| Crystal | Case | Functional | Remark | Total magnetic moment per cell [μ_B] | Largest atomic spin magnetic moment [μ_B] |
|---|---|---|---|---|---|
| stannite copper zinc tin sulphide | Ta-for-Sn substitution, 1 in 4 | EV93 | doubtful: the moment doesn't fit the electron count, so bands are partly filled on this k-mesh | 0.680 | 0.498 |